Simulation summary

compound	space group	system	method	result
hexagonal Fe6AlGaB	P-6	-	r²SCAN	net magnetization 1.6 μB per atom
tetragonal CaBi2F8 (1 0 1) surface	I4/mmm	10.0 Å thick	r²SCAN	surface energy 0.3 J/m²
Ni4Au	C2/m	-	r²SCAN	near-Fermi-level density of states (DOS, window half-width ≈ 0.4 eV) 1.150 states/eV per atom; DOS spin polarization near EF -73.02 %; VRH shear modulus G 71.66 GPa; VRH Young's modulus 191.3 GPa; largest on-site spin moment 0.804 Bohr magnetons; VRH Poisson's ratio 0.335
Sr2As	I4/mmm	-	r2SCAN+D4	volume per atom 32 Å3/atom